Simulation summary

[DFT-HSE06] GaSbNP (P3m1): volume = 18.8 Å3/atom
[PET-MAD-S 1.6 (machine-learned potential)] Mg3WP3 (Cmcm): volume = 18.9 Å3/atom
[DFT-r2SCAN] Sc2GeC (R3m): volume = 16.6 Å3/atom
[MS1] LiBiOSe (P4/nmm), -2.25% (001) biaxial strain: volume = 17.3 Å3/atom